First-principles data

Mg_2 on bare Si(100)-p(2×2) with tilted (buckled) dimers (lowest-energy 2D structure, lying flat) was studied in r2SCAN+rVV10, where its smallest Mg-Mg separation within the cluster equals 3.07 Å, its closest contact with a surface Si atom equals 2.61 Å, its total Hirshfeld spin moment of the cluster equals 0.4 μB and its adhesion energy of the cluster to the support, without cluster relaxation energy (positive = attractive) equals 4.25 eV.